DFT results

With ωB97X-D3(BJ), we obtain for the gas-phase reaction of Co(acac)2 with SiHCl3 to form Co(SiCl3)(acac) and acetylacetone (Hacac) (Hacac: acetylacetone (enol), acac: acetylacetonate) a distance between the newly bonded Co and Si atoms in the first product of 2.37 angstrom, a first-product Mayer bond order for the newly created Co–Si bond of 0.94, a Hirshfeld stockholder charge on the first product's cobalt atom of 0.39 e, a H-O distance (new bond, second product) of 1.01 angstrom and a MBO of the newly formed H–O bond in product 2 of 0.86.